tetragonal FrK2NbO4(100) surface in I-42m, no. 121, 16.2 Å thick layer by r2SCAN → electron affinity 1.98 eV
Mn2Co3Al in Cmmm, (010) surface, 11.9 Å film by PET-OMat-S (machine-learned potential) → surface energy 2.61 J/m²
La6InSn2 in P-62m, (10-10) surface, 7.5 Å film by HSE06 → density of states within about 0.2 eV of the Fermi level 1.161 states/eV per atom
tetragonal AgAuPtZn in P4mm, no. 99 by PBEsol → lowest optical phonon at the zone centre (negative if imaginary) 63.00 cm⁻¹
tetragonal AlIn2N4Sc(100) surface in I-4, no. 82, 4.8 Å thick layer by HSE06 → ionization potential 4.71 eV
rhombohedral Al4AsGa3P6 in R3m, no. 160, neutral gallium monovacancy (V_Ga) (next to 3 As and 1 P), calculated in a cell of 56 atoms by PBEsol (remark: doubtful: the moment doesn't fit the electron count, so bands are partly filled on this k-mesh) → net spin moment of the cell 0.778 μB, largest spin moment on one atom 0.223 μB
orthorhombic Au5Hf(010) surface in Cmmm, no. 65, 18.1 Å thick layer by HISS (remark: doubtful: it includes the strain energy of another functional's geometry) → surface energy 1.06 J/m²
tetragonal NbO6Ta2 in P42/mnm, no. 136, neutral niobium monovacancy (V_Nb), 36-atom supercell, referenced to the pure elements by HSE06 (remark: doubtful: it includes the strain energy of another functional's geometry) → defect formation energy -0.09 eV
tetragonal MgRh5Ti4(110) surface in P4/mmm, no. 123, 6.6 Å thick layer by r2SCAN → work function 4.38 eV
cubic FRb3S in Pm-3m, no. 221 by r2SCAN → volume 29.9 Å³ per atom
AlCNb2 MAX phase in P63/mmc, no. 194, substitutional lead on the aluminum site (Pb_Al), 1 out of 8 by LDA → density of states within about 0.4 eV of the Fermi level 0.384 states/eV per atom
YRh4B4 in P42/nmc, N substituting for B, 1 in 16 by rev-vdW-DF2 → density of states within about 0.4 eV of the Fermi level 0.391 states/eV per atom
orthorhombic Al8Ir2Rh(001) surface in Immm, no. 71, 5.7 Å thick layer by PBEsol → work function 4.71 eV
monoclinic Cl3V in C2/m, no. 12, 2D sheet, 2-layer-thick film by HSE06+D3(BJ) → net moment 0.50 μB per atom
monoclinic AlAsB3P3 in Pm, no. 6 by DSH → calculated widest gap near the Fermi level 0.991 eV, calculated gap between filled and empty levels 0.991 eV
orthorhombic GaInS3 in Cmc21, no. 36 by HSE06+D3(BJ) → median energy of the optical transitions 6.816 eV